First-principles data

Formula, Symmetry, Method, Result
ZnAuAg4, Amm2, DFT-r2SCAN, ε2^inter(0.5 eV) 119; ε2^inter(0.75 eV) 42; ε2^inter(1 eV) 32; ε2^inter(1.25 eV) 23; ε2^inter(1.5 eV) 13; ε2^inter(2 eV) 4.7
PrLaK2S4, P2/m, r²SCAN+rVV10, mean atomic volume 28.3 A^3/atom